| formula | space group | functional | result |
|---|---|---|---|
| Pd₃ZnAu₁₀W₂ | Amm2 | PBEsol | mean density of states in a window of roughly ±0.4 eV centred on E_F 0.670 states/eV per atom; ΔH_mix relative to WAu₅Pd₂ (Fmmm) and WAu₅Zn₂ (Fmmm) -9.476 meV atom⁻¹ |
| Ga₂Ru₃Mg₃B | P31m | HSE06 | mean density of states in a window of roughly ±0.4 eV centred on E_F 0.308 states/eV per atom |